a-SiO2 with a surface OH coverage of 4.1 per nm², tricarbonyl(trimethylenemethane)ruthenium adsorbed on a full inhibitor layer of benzotriazole (bound by benzotriazole + OH* → C6H4N3* + H2O; 2.1 per nm²), less one molecule per cell,, at a gas pressure of 10 Pa, in a 1.45 nm² simulation cell by transition-state theory on r2SCAN+rVV10 (remark: not checked against measurements; one patch of a glass that a learned potential made; the reference layer relaxed to a lower form; the slab has a lower form; with estimated vibrations) → log10 of the equilibrium fractional coverage by the intact molecule, ignoring reactions (250 °C) -7.4
clean ruthenium (0001) surface, tetrakis(dimethylamido)hafnium adsorbed on a full inhibitor layer of iodoethane (bound by EtI → C2H4* + I* + ½ H2; 2.5 per nm²), at a gas pressure of 10 Pa, in a 1.57 nm² simulation cell by transition-state theory on rev-vdW-DF2//r2SCAN+rVV10 (remark: not checked against measurements; with estimated vibrations) → log10 of the equilibrium fractional coverage by the intact molecule, ignoring reactions (250 °C) -8.3